Computed values

crystal; system; theory; remark; shortest distance from the molecule's H to the surface's Cl [Å]; net Bader charge of the adsorbed molecule [e]
a-Si3N4 with 4.3 NH2/nm² and 4.3 NH/nm²; "H2 adsorbed on a full inhibitor layer of trichloro(propyl)silane (bound by Si(nPr)Cl3 + H* → SiC3H7Cl2* + HCl; 2.6 per nm²), supercell area of 1.16 nm²"; r²SCAN+rVV10; "one patch of a glass that a learned potential made; the slab has a lower form"; 2.96; 0.00